Computed values

- bare rutile TiO2(110), etch step *TiF + HF(g) → *TiF-F + H (on 1 O) (HF splitting its H-F bond; once the site has reacted with 1 HF), 1.15 nm² cell: ωB97M-V//r2SCAN+rVV10 (remark: not checked against measurements; a higher saddle may lie on the way; sensitive to the slab's thickness) intrinsic activation energy (relative to the adsorbed reactant) 0.94 eV, energy of the transition state relative to the isolated reactants 0.10 eV, backward reaction barrier 0.32 eV
- Si₂N₂O (amorphous, surface groups per nm²: 1.7 NH₂, 3.4 OH, 3.4 NH), etch step (*NH)2(*O)Si(OH) + HF(g) + H2O(g) → (*NH)2(*O)SiF + H2O(g) + H2O(g) (HF replacing OH, with H2O as the proton's relay), at the Si that starts bonded to O at 1.62, O at 1.66, N at 1.70 and N at 1.73 Å, whose 1.62 Å bond breaks, 1.18 nm² cell: rev-vdW-DF2//r2SCAN+rVV10 (remark: r2SCAN+rVV10 missed its lab check on barriers; a higher saddle may lie on the way; its edge-sharing tetrahedra may be unusually reactive; one patch of a glass that a learned potential made; one site of one small amorphous model; the saddle may be that of another motion; the surface is metastable, as it has a lower form) energy barrier from the adsorbed reactants to the transition state 1.26 eV, E(TS) − E(separated reactants) -0.32 eV, activation energy of the reverse reaction starting from the adsorbed products 0.65 eV, ΔE_overall (maximum of later-state minus earlier-state energy, incl. desorption) 1.34 eV